| crystal | space group | theory | atomic volume [A^3/atom] |
|---|---|---|---|
| RbLiCdTe₂ | I-4m2 | r2SCAN+rVV10 | 31.7 |